Task: estimate the r²SCAN+SOC result for the (010) surface of Pt3Cu2In (space group Cmmm) (18.1 Å film).
Answer: average DOS within approximately ±0.2 eV of the Fermi level 0.383 states/eV per atom

Task: estimate the HSE06 result for monoclinic CoAu3Cu2Sn6(100) surface (space group C2/m) (6.5 Å film).
Answer: average DOS within approximately ±0.2 eV of the Fermi level 0.389 states/eV per atom

Q: What does HSE06 give for LaYAuZn (space group P4mm)?
A: The average DOS within approximately ±0.2 eV of the Fermi level is 0.613 states/eV per atom and the Fermi-surface average of vF is 3.943 10⁵ m/s.

Task: estimate the GAM result for rhombohedral Mg4Pt3(0001) surface (space group R-3m) (14.1 Å film) (remark: doubtful).
Answer: average DOS within approximately ±0.2 eV of the Fermi level 0.379 states/eV per atom